First-principles data

Formula & Symmetry & Case & Functional & Computed smallest direct gap [eV] \\
\hline
beta-BaHfP2O8 & - & (0001)-plane biaxial strain: -0.75% & revPBE0 & 7.209 \\
NaLi2Sb & Fm-3m & - & HSE06 & 2.416 \\
AgGaSeTe & I212121 & - & HSE06 & 1.288 \\
Ag4SSe & P4mm & - & WC & 1.677 \\
Ge4S2SeTe & Cm & P = 0.5 GPa & B3LYP & 0.964 \\
HfS2 & R-3m & at 0.5 GPa & evGW0@PBEsol & 3.236 \\
Bi2GeSb2Te7 & P-3m1 & - & PBEsol0 & 1.111 \\
Ti3N4 & C2/m & - & AM05 & 0.403 \\
Hf2TaIrO8 & Cmm2 & - & DSH & 3.384 \\
Al2SnSi3O11 & P1 & - & HSE06+D3(BJ) & 4.369 \\
PtHgF6 & R-3 & - & revM11 & 9.834 \\
Si2N2O & Cmc21 & +2.25% shear strain between [001] and [100] & r²SCAN0 & 7.636 \\